With r2SCAN+rVV10, we obtain for AsBa3Pd6Sb2 [P-3m1] a per-atom electron population of the occupied Ba(5p) states of 6.0, a Ba 5p-band center vs. EF (occupied states) of -13.63 eV, a per-atom electron population of the occupied Pd(4d) states of 9.4, a Pd 4d-band center vs. EF (occupied states) of -2.74 eV, a per-atom electron population of the occupied Sb(5s) states of 1.7 and a Sb 5s-band center vs. EF (occupied states) of -9.20 eV.

With r2SCAN+U, we obtain for Cu2GaO7Sr2Tb [Ima2] a per-atom electron population of the occupied Tb(5d) states of 1.2, a centre of gravity of the occupied Tb 5d states with respect to the top of the valence band of -3.42 eV, a per-atom electron population of the occupied Cu(3d) states of 9.2, a centre of gravity of the occupied Cu 3d states with respect to the top of the valence band of -3.75 eV, a per-atom electron population of the occupied Ga(4s) states of 0.5 and a centre of gravity of the occupied Ga 4s states with respect to the top of the valence band of -5.62 eV.